Simulation summary

With r2SCAN+D3(BJ), we obtain for Cl2F6Fe (space group R-3) (at 1.5 GPa) a ΔV/V0 of -5.780 %. Calculations on PbS3Te2Zn4 (space group I4/mmm) (on the lattice of PbCd4S3Te2) with DFT (PBEsol) yield a DOS near EF (about ±0.2 eV) of 0.226 states/eV per atom. Calculations on LiLuRhSb (space group F-43m) with BLYP yield a lowest zone-centre optic mode frequency (negative when imaginary) of 116.1 cm^-1. With PET-OMat-S (machine-learned potential), we obtain for Ag3Ir4W (space group I4/mmm) a lowest zone-centre optic mode frequency (negative when imaginary) of 80.55 cm^-1. With SevenNet-l3i5 (machine-learned potential), we obtain for SrSbAsO6 (space group P312) (remark: without LO-TO splitting) a highest-frequency Γ mode without LO–TO splitting of 666 cm^-1. With SCAN, we obtain for In3Al3As4P2 (space group Cm) (at 0.5 GPa) a calculated band-gap energy of 1.3 eV. Calculations on ordered Sr0.5Ca0.5F2 (space group P4/mmm) with DFT (PBEsol) (remark: doubtful) yield a hole conductivity effective mass (directional harmonic mean) of 3.119 m0. Calculations on WCrO6 (space group P4/nmm) with DFT (LDA) yield a DOS near EF (about ±0.4 eV) of 0.128 states/eV per atom. With optB88-vdW, we obtain for C6H12Se2 (space group P-1) (remark: doubtful: it includes the strain energy of another functional's geometry) an enthalpy of formation of -0.1 eV/atom. Calculations on CH2ClI (space group Pna21) (-0.5% biaxial strain in the (001) plane) with rVV10 yield an effective mass of electrons of 1.19 m0. With DFT (r2SCAN), we obtain for UPd5Al2 (space group I4/mmm) a DOS near EF (about ±0.2 eV) of 0.516 states/eV per atom, a spin polarisation near the Fermi level of 59.85 % and a max. atomic spin moment ms of 2.250 Bohr magnetons. With DFT (r2SCAN), we obtain for CuGaPdPt (space group P4mm) a DOS near EF (about ±0.2 eV) of 0.264 states/eV per atom, an average Fermi velocity of 8.898 10⁵ m/s, a Hill shear modulus of 54.32 GPa, a Young's modulus (Voigt–Reuss–Hill average) of 148.5 GPa, an elastic stiffness coefficient c11 of 261.6 GPa and an elastic stiffness coefficient c12 of 133.7 GPa.